| crystal | system | functional | remark | result |
|---|---|---|---|---|
| aqueous conversion of [Cu(C6H6O7)(H2O)3] (octahedral, doublet, ligand bound by 1 alcohol OH and 2 carboxyl O, protonated at carboxyl O and coordinated alcohol O) to [Cu(C6H6O7)(H2O)2] (square pyramidal, doublet, ligand bound by 1 alcohol OH and 2 carboxyl O, protonated at carboxyl O and coordinated alcohol O) | balanced by liquid water; ligand, in any protonation state: citrate | PBE0-D3(BJ)/SMD//B3LYP-D4 with no outer waters | not checked against measurements | standard-state Gibbs free energy change (25 °C) -5.8 kJ/mol |
| zircon-type HfSiO₄ | defect pair of a nitrogen substitutional on oxygen and an oxygen vacancy defect, charge 0, spin 1/2, about Cs symmetry, nucleus: Hf with 6 O at 2.05 to 2.26 Å and 1 N at 2.11 Å, 3.05 Å from the atom with the most spin | PBEsol on HSE06 geometries | this charge is never the stable one | Voronoi atomic spin population ρ 0.041 electrons |
| one Ni atom on an unsupported 1H-MoS₂ monolayer in which a single Mo is replaced with Nb | - | r2SCAN+rVV10 | not checked against measurements; the path crosses beside the opening | ΔE‡ for passage through the sheet, relative to the landing site 3.37 eV |
| amorphous HfO₂ surface with an OH density of 6.7 nm⁻² | reaction O-H* + Ru(tmm)(CO)3 → O-Ru(CO)3(tmm·H)* (Ru(tmm)(CO)3 = tricarbonyl(trimethylenemethane)ruthenium), cell footprint 1.19 nm² | optB88-vdW//r2SCAN+rVV10 | r2SCAN+rVV10 missed its lab check on barriers; one patch of a glass that a learned potential made | energy barrier with respect to the adsorbed state 1.20 eV; ETS relative to the separated reactants 0.26 eV |